CsCu2GeF8 (space group C2/m, #12) by r2SCAN -> computed band gap 0.09 eV
PuCuAsF (space group P4/nmm, #129) by HSE06 -> computed band gap 0.00 eV
Y3Ag3ZrSe8 (space group R-3m, #166) by HSE06 -> computed band gap 1.90 eV
MnRu2Rh9 (space group P-1, #2) by r2SCAN -> computed band gap 0.00 eV
ordered LaCuSn0.5Ge0.5 (space group P-6m2, #187) by HSE06 -> computed band gap 0.00 eV
C15H17N3O2 (space group P2_1, #4) by HSE06 -> computed band gap 4.29 eV
MgNiMoO(PO4)2 (space group Pnma, #62) by HSE06 -> computed band gap 2.07 eV
Mg2SnI6 (space group C2/m, #12) by HSE06 -> computed band gap 3.08 eV